Calculated properties

With HSE06-D3(BJ)//r²SCAN+rVV10 with a ωB97M-V cluster correction, we obtain for the reaction O-SiH2I* + H2O2 → O-SiHI(OH)* + H2O (oxidant's insertion; following O-H* + SiH2I2 → O-SiH2I* + HI; the grafted Si is bonded to one O of the surface) on α-cristobalite SiO<sub>2</sub>(101) slab with 4.9 single Si–OH groups per square nanometer of surface (A<sub>cell</sub> = 1.63 nm²) (remark: not checked against measurements; other bonds change too) a reaction energy (from the separated reactants to the separated products) of -5.02 eV, a reaction energy (from the separated reactants to the adsorbed products, before desorption) of -5.73 eV and a desorption energy of the gaseous product of 0.71 eV.
With RPBE//r²SCAN+rVV10, we obtain for the etch step *TaOCl + *Cl → TaOCl2(g) (the Ta is an adatom, and takes Cl from the terrace) on Ta(110) with a terrace Cl coverage of 0.8 nm⁻² (1.23 nm² slab cell) (remark: not checked against measurements; the open-shell product is less sure) a reaction energy (to the separated products) of 3.69 eV, a desorption energy of the gaseous product of 2.80 eV and a desorption energy of the gaseous product (from its lowest adsorbed form found) of 3.40 eV.
Calculations on the reaction Co(tmeda)Cl* + Al(C2H5)3Cl* → Co(tmeda)(C2H5)Cl* + Al(C2H5)2Cl* on Al/Co-terminated CoAl(110) (tmeda: tetramethylethylenediamine) with rev-vdW-DF2 (remark: this method puts whole depositions too far uphill; the program warned about an electronic state) yield a reaction energy (each species adsorbed separately) of 0.30 eV.
Calculations on the reaction AlH(CH3)2Cl* + NiCl* → AlH(CH3)Cl* + Ni(CH3)Cl* on Al-terminated NiAl(100) with RPBE//rev-vdW-DF2 (remark: this method puts whole depositions too far uphill; a bond is so stretched that an adsorbate may be little more than its pieces) yield a reaction energy (each species adsorbed separately) of -0.42 eV.
With rev-vdW-DF2//r²SCAN+rVV10, we obtain for the ligand transfer F* + AlCl(CH3)2 → CH3* + AlFCl(CH3), which hands CH3 to a top Ga atom (originally bonded to 3 F and 2 O; already with 1 CH3 in place of as many F) on F-terminated β-Ga<sub>2</sub>O<sub>3</sub>(010) (11.6 F/nm²) (1.37 nm² slab cell) (remark: not checked against measurements; the ligand ends on another atom; the surface is metastable, as it has a lower form) a reaction energy (from the most strongly bound state found to the separated products) of 1.74 eV.
Calculations on the reaction Al(CH3)3* → Al(CH3)2* + CH3* on Al-terminated RuAl(100) precovered with 2.5 Me-amd per nm² (1.61 nm² cell, Me-amd: N,N'-dimethylacetamidinate) with RPBE//rev-vdW-DF2 (remark: this method puts whole depositions too far uphill) yield a reaction energy (each species adsorbed separately) of 0.05 eV.
With r²SCAN+rVV10//rev-vdW-DF2, we obtain for the surface reaction RhCl<sub>2</sub>(ads) → RhCl(ads) + Cl(ads) on Al/Rh-terminated RhAl(110) initially covered with AlCl at 5.9 per nm² (slab cell with a surface area of 1.01 nm²) (remark: this method puts whole depositions too far uphill; the layer rearranges into a higher form than its reference, and a lower one may exist; an adsorbed state may be short-lived) a reaction energy (each species adsorbed separately) of -2.77 eV.
Calculations on dissociation of adsorbed cyclo[CCHCHCHCHCH] into cyclo[CCCHCHCHCH]* and H* on Rh(100) with RPBE//rev-vdW-DF2 (remark: not checked against measurements) yield a reaction energy (each species adsorbed separately) of -0.18 eV.
Calculations on the reaction Cu(hfac)* + H* → Cu* + Hhfac* on Al/Cu-terminated θ-CuAl2(101) (Hhfac: hexafluoroacetylacetone (enol), hfac: hexafluoroacetylacetonate) with rev-vdW-DF2 (remark: this method puts whole depositions too far uphill) yield a reaction energy (each species adsorbed separately) of 0.51 eV.
With RPBE//rev-vdW-DF2, we obtain for the reaction CH3OH* → CH3* + OH* on Ir(111) precovered with 1.9 hfac per nm² (1.61 nm² cell, hfac: hexafluoroacetylacetonate) (remark: not checked against measurements; the layer rearranges into a higher form than its reference, and a lower one may exist) a reaction energy (each species adsorbed separately) of 0.44 eV.
With RPBE//rev-vdW-DF2, we obtain for the splitting of surface-bound SiHCl<sub>3</sub> into adsorbed SiHCl<sub>2</sub> and one chlorine adatom on the silicon-terminated (111) face of C54-structure TiSi<sub>2</sub> precovered with 8.8 extra silicon atoms per square nanometer (slab cell with a surface area of 1.36 nm²) (remark: not checked against measurements) a reaction energy (each species adsorbed separately) of -0.38 eV.
Calculations on the etch step SF6(g) → 3 F (each on 1 Ir) + SF3 (on 1 O) (SF6 breaking its S-F bond) on clean IrO<sub>2</sub>(110) (1.20 nm² slab cell) with RPBE//r²SCAN+rVV10 (remark: not checked against measurements; a structure isn't fully relaxed; its electronic state is in doubt) yield a reaction energy (from the separated reactants to the product) of -3.21 eV.
Calculations on the reaction Ti(CH3)2Cp2* + H* → Ti(CH3)Cp2* + CH4* on N/Ti-terminated TiN(100) with optB88-vdW//rev-vdW-DF2 (remark: this method puts whole depositions too far uphill) yield a reaction energy (each species adsorbed separately) of -1.42 eV.
With rev-vdW-DF2//r²SCAN+rVV10, we obtain for the reaction GaCl(g) + NH2* → NH(GaHCl)* (insertion in a surface bond) at a surface Al atom on H/AlN(0001), with the reaction site excluded from the H coverage (75% H coverage of the top-layer atoms, H bonded to a neighbouring Al, lateral cell area 1.00 nm²) (remark: not checked against measurements; other bonds change too; the surface rearranged as it relaxed) a reaction energy (from the separated reactants to the product) of -1.34 eV.
Calculations on the reaction Ta-N + NH3 → Ta-NH2 + H-N of one molecule with one Ta-N bond in amorphous Ta3N5 (mean over 3 typical bonds) with r²SCAN+rVV10 (remark: this method missed its lab check on reaction energies; a learned potential made the glass; the search is unsure in glasses with a metal; at some sites the attacked bond doesn't fully break; at some sites the search may have missed a lower form) yield a reaction energy (from the free gas and the empty glass, negative if favourable) of 1.39 eV.
Calculations on the etch step (*Ge)(*Si)GeF2 + F2(g) → (*Ge)GeF3 + *SiF (F2 breaking the Ge-Si back bond; once the site has reacted with 1 F2) on Si<sub>0.5</sub>Ge<sub>0.5</sub>(100)-2×1 with one F saturating the dangling bond of each dimer atom (at the Ge initially bonded to F at 1.72 and 1.78 Å, Si at 2.40 Å and Ge at 2.43 Å, breaking its 2.40 Å bond, 1.22 nm² cell) with HSE06-D3(BJ)//r²SCAN+rVV10 (remark: not checked against measurements; one random arrangement of the alloy) yield a reaction energy (from the separated reactants to the product, at the best site found) of -6.53 eV.
Calculations on the etch step (*N)2(*NH)Si(SH) + HF(g) → (*N)2SiF(SH) + *NH2 (HF breaking the Si-N back bond (to *NH)) on β-phase Si<sub>3</sub>N<sub>4</sub> (0001) surface functionalized with NH<sub>2</sub> at 6.0 groups/nm² and NH at 6.0 groups/nm² (A<sub>cell</sub> = 1.50 nm²) with HSE06-D3(BJ)//r²SCAN+rVV10 (remark: not checked against measurements; the path runs on past a lower adduct) yield a reaction energy (from the separated reactants to the product) of 1.43 eV.
With r²SCAN+rVV10//rev-vdW-DF2, we obtain for the reaction TaCpN* → Ta(Cp)* + N* on N-terminated ε-TaN(10-11) (remark: this method puts whole depositions too far uphill) a reaction energy (each species adsorbed separately) of 0.70 eV.
Calculations on CH<sub>3</sub>CH<sub>2</sub>CH<sub>2</sub>(ads) → CH<sub>3</sub>CHCH<sub>2</sub>(ads) + H(ads) on Si-terminated Mo<sub>5</sub>Si<sub>3</sub>(110) with optB88-vdW//rev-vdW-DF2 (remark: not checked against measurements) yield a reaction energy (each species adsorbed separately) of -0.37 eV.
Calculations on the reaction H2* → 2 H* on Al-terminated Al3Ta(110) precovered with 21.5 H per nm² (slab cell with a surface area of 1.4 nm²) with rev-vdW-DF2 (remark: not checked against measurements; the layer rearranges into a higher form than its reference, and a lower one may exist; the layer is metastable; the products may have a lower form, or attract) yield a reaction energy (each species adsorbed separately) of 0.66 eV.
With r²SCAN+rVV10//rev-vdW-DF2, we obtain for Ir(CH<sub>2</sub>CHCH)(ads) → Ir(ads) + CH<sub>2</sub>CHCH(ads) on IrAl(110), mixed Al/Ir termination, Al(CH<sub>3</sub>) precoverage 5.9 nm⁻² (slab cell with a surface area of 1.02 nm²) (remark: this method puts whole depositions too far uphill; the layer rearranges into a higher form than its reference, and a lower one may exist; an adsorbed state may be short-lived) a reaction energy (each species adsorbed separately) of 1.23 eV.
Calculations on the reaction CNH* → NH* + C* on Al-terminated D023-ZrAl3(110) with rev-vdW-DF2 (remark: not checked against measurements) yield a reaction energy (each species adsorbed separately) of -1.04 eV.
With rev-vdW-DF2//r²SCAN+rVV10, we obtain for the reaction Si2H5* + H* → SiH2* + SiH4(g) (elimination from an adsorbed fragment; the group's SiH3 leaves with the other site's H) at two bonded surface atoms (Ge-Si2H5 and Ge-H) on otherwise H-terminated Ge(110) (in-plane supercell area 1.36 nm²) (remark: not checked against measurements; other bonds change too) a reaction energy (to the separated products) of 1.19 eV, a reaction energy (to the adsorbed products, before desorption) of 1.02 eV and a desorption energy of the gaseous product of 0.17 eV.
Calculations on *CH<sub>3</sub>CH<sub>2</sub>OH → *CH<sub>3</sub>CH<sub>2</sub>O + *H on Ru(0001) predosed with chlorine to 5.9 atoms nm⁻² (slab cell with a surface area of 1.02 nm²) with r²SCAN+rVV10//rev-vdW-DF2 (remark: not checked against measurements) yield a reaction energy (each species adsorbed separately) of -0.01 eV.